First-principles data

| formula | symmetry | method | result |
|---|---|---|---|
| Cs2 Np1 S4 U1 | P2/m | r2SCAN+rVV10 | n(Cs 5p) per atom summed over filled states 5.9; barycentre of the filled part of the Cs 5p band referenced to the Fermi energy -10.37 eV; n(U 6d) per atom summed over filled states 2.1; n(U 5f) per atom summed over filled states 3.1; barycentre of the filled part of the U 5f band referenced to the Fermi energy -0.81 eV; n(Np 6d) per atom summed over filled states 2.0 |
| At1 H1 O1 Ra2 | C2/m | r2SCAN+rVV10 | conduction-band effective mass at 12° from the a axis 0.54 mₑ; electron effective mass m$_e$* along the b direction 0.64 mₑ; electron effective mass at 12° from the normal to the ab plane 2.1 mₑ |